compound; functional; nitrogen-carbon distance in the activated complex (bond being broken) [angstrom]; magnitude of the TS imaginary frequency with the slab atoms held fixed [cm⁻¹]; Q_ads^TS (Bader, net) [e]; E_ZPE(TS) − E_ZPE(IS) [eV]
the reaction CH3C(CH)NC(CH3)(O)O* → CH3C(CH)N* + CH3C(O)O* on Cu(111); rev-vdW-DF2; 1.87; 270; -1.64; -0.06
scission of surface-bound CH3C(O)NC into surface-bound CH3CO and CN on Ir(111); rev-vdW-DF2; 1.83; 363; -0.80; -0.07